First-principles data

We ran r²SCAN+D3(BJ) on HfZrTiPtS8 (P2/m) (remark: doubtful: the cell and its end members may not have kept one structure) and found that its energy of mixing from Zr2TiPtS8 and Hf2TiPtS8 in the P2/m structure is 0.301 meV/atom.